Calculated properties

[HSE06@PBE] CsCl-type CsF (space group Pm-3m): computed band gap = 8.23 eV; vs experiment: CsF (Fm-3m): band gap 10.0 eV
[GFN1-xTB (tight binding)] ordered GaP₀.₅As₀.₂₅Sb₀.₂₅ (space group R3m, #160), on the lattice of In4P2AsSb: shear modulus (Hill average) = 20.80 GPa, Young's modulus (Hill average) = 49.74 GPa, elastic constant C11 = 53.56 GPa, elastic constant C12 = 18.94 GPa, elastic constant C13 = 8.38 GPa, elastic constant C33 = 66.50 GPa